Simulation summary

According to PBEsol, a tantalum atom occupying an aluminum lattice site (site 5 of 5) in titanium trialuminide [No. 139] (dopant: Ta, 4.17%) has a density of states within about 0.4 eV of the Fermi level of 0.425 states/eV per atom.
At the mBEEF level, the (010) surface of Ir2S3 [Pbcn] (9.0 Å film) (remark: doubtful: it includes the strain energy of another functional's geometry) shows a surface energy of 1.34 J/m².